Compound	Space group	System	Functional	Remark	Result
cuprite (Cu₂O)	-	substitutional Mn on the Cu site, under the most favorable growth conditions for the defect	r2SCAN with HSE06 band edges	further charges may be stable	ΔE_f(q = +1) with the Fermi energy at the VBM 1.25 eV
Al3 Co1 Si2 Ti3	P-62m, no. 189	-	r2SCAN + spin-orbit coupling	-	MAE per unit volume -0.18 MJ/m³; E_MAE -0.038 meV per magnetic atom